| compound | case | functional | remark | result |
|---|---|---|---|---|
| amorphous InGaZnO4 bearing 6.9 OH groups per square nanometer | N atom (in C12H33HfN4; bonded to 2 C and Hf, and to Ga of the surface) of reacted Hf(NEtMe)4 (turned into C12H33HfN4 (with H from the slab, on Ga and O)), surface coverage 0.43 nm⁻² | r²SCAN ΔSCF on r²SCAN+rVV10 geometries | not checked against measurements; one small patch, and a learned potential made the glass; the surface is metastable, as it has a lower form; other products may be lower | N 1s binding energy shift vs. N bound to 2 C and Hf in gaseous TEMAH 0.42 eV; initial-state N 1s binding energy shift with respect to N bound to 2 C and Hf in gaseous TEMAH 1.30 eV; screening contribution to the N 1s binding energy shift with respect to N bound to 2 C and Hf in gaseous TEMAH -0.88 eV |
| clean Al(111) surface | N atom (bonded to 2 C and Ti, and to Al of the surface; one of 2 alike) of intact adsorbed Ti(NMe2)4, surface coverage 0.91 nm⁻² | PBEsol ΔSCF on r²SCAN+rVV10 geometries | not checked against measurements; partly dissociated, with a bond stretched by over 18% | N 1s BE shift vs. N bonded to 2 C and Ti in Ti(NMe2)4(g) (adsorbate-free surface WF added) -0.15 eV |
| pristine monoclinic ZrO2(-111) | N atom (bonded to 2 C and Hf) of intact adsorbed HfCp(NMe2)3, surface coverage 0.75 nm⁻² | HSE06 ΔSCF on r²SCAN+rVV10 geometries | not checked against measurements | core-level N 1s binding-energy shift relative to N bonded to 2 C and Hf in gaseous HfCp(NMe2)3, a mean over 3 such atoms -0.38 eV |
| bare Cu(100) | N atom (in C2H6N; bonded to 2 C, and to 2 Cu of the surface) of reacted Sn(NMe2)4 (split into C6H18N3Sn (on Cu) and C2H6N (on Cu)), coverage 0.99 per nm² | r²SCAN ΔSCF on r²SCAN+rVV10 geometries | not checked against measurements; other products may be lower | Fermi-referenced nitrogen 1s binding energy plus the adsorbate-free surface's work function, minus the 1s binding energy of nitrogen bonded to 2 C and Sn in gaseous Sn(NMe2)4 -1.13 eV; N 1s initial-state CLS (vs. N bonded to 2 C and Sn in gas-phase TDMASn, adsorbate-free surface work function added) 1.35 eV; final-state (screening) part of the N 1s shift (relative to N bonded to 2 C and Sn in gaseous Sn(NMe2)4, after adding the adsorbate-free surface's work function) -2.48 eV |
| clean wurtzite ZnO(10-10) | N atom (in C6H18N3Zr; bonded to 2 C and Zr, and to Zn of the surface; one of 2 alike) of the adsorbed product of the step Zr(NMe2)4 → Zr(NMe2)3* + NMe2*, surface coverage 0.75 nm⁻² | r²SCAN ΔSCF on r²SCAN+rVV10 geometries | not checked against measurements; the product may have lower forms | nitrogen 1s binding energy minus that of nitrogen bonded to 2 carbon atoms and one zirconium atom in gaseous Zr(NMe2)4 0.89 eV; initial-state term of the N 1s BE shift against N bonded to 2 C and Zr in tetrakis(dimethylamido)zirconium(IV) vapour 1.95 eV; final-state contribution to the N 1s core-level shift vs. N bonded to 2 C and Zr in gas-phase Zr(NMe2)4 -1.06 eV |
| OH-terminated α-cristobalite SiO2(101) bearing 4.9 single Si–OH groups per square nanometer | N atom (in C10H24N3O3W; bonded to C and W; one of 2 alike) of the adsorbed product of the step O-W(NtBu)2(NMe2)* + O3 → O-W(NtBu)2(NMeCH2-OOOH)* (earlier: W(NtBu)2(NMe2)2 binds at O-H and loses NMe2 as HNMe2), surface coverage 0.61 nm⁻² | r²SCAN ΔSCF on r²SCAN+rVV10 geometries | not checked against measurements; the product may have lower forms | core-level N 1s binding-energy shift (relative to N bonded to C and W in gaseous W(NtBu)2(NMe2)2) 0.81 eV; initial-state part of the N 1s shift (relative to N bonded to C and W in gaseous W(NtBu)2(NMe2)2) 1.30 eV; final-state (screening) part of the N 1s shift (relative to N bonded to C and W in gaseous W(NtBu)2(NMe2)2) -0.49 eV |
| pristine monoclinic HfO2(-111) | N atom (bonded to 2 N, and to Hf of the surface) of intact adsorbed benzotriazole, surface coverage 0.76 nm⁻² | HSE06 ΔSCF on r²SCAN+rVV10 geometries | not checked against measurements; at best metastable, as a reacted form is lower; less sure, as electrons probably drifted into a level that the hole pulls down | core-level N 1s binding-energy shift (relative to N bonded to 2 N in gaseous benzotriazole) 0.93 eV |
| Si3N4 on the polar planes of Al0.25Ga0.75N | N atom (bonded to 3 Si at 1.64 to 1.70 Å; 4.6 Å from the defect's centre; 3.7 Å into the amorphous Si3N4 from the interface at the N face (000-1) of Al0.25Ga0.75N) at an N vacancy (charge +1; 0.8 Å into the Al0.25Ga0.75N from the interface at the N face (000-1) of Al0.25Ga0.75N) in a stack | HSE06 ΔSCF | atoms' shifts narrowly missed their lab check; one small model of the interface | N 1s binding energy shift with respect to the same atom without the defect 0.20 eV |